Calculated properties

Hg at the Al position in alpha-alumina (charge 0, spin 1/2, about C1 symmetry, nucleus: O with 3 Al at 1.80 to 1.92 Å and 1 Hg at 2.09 Å, 2.83 Å from the atom with the most spin) was studied in DFT-HSE06, where its net p spin on the atom (in its PAW sphere) equals 0.033 electrons.